DFT results

We ran r2SCAN on HgFe(SCN)4 (I-4, #82) and found that its minimum carbon–nitrogen bond distance d_min is 1.17 Å, its minimum carbon–sulfur bond distance d_min is 1.63 Å, its minimum iron–nitrogen bond distance d_min is 1.96 Å and its minimum mercury–sulfur bond distance d_min is 2.60 Å.

When ScCo6Si4 (P-6m2, #187) is calculated with r2SCAN, the enthalpy of formation is -0.51 eV atom⁻¹.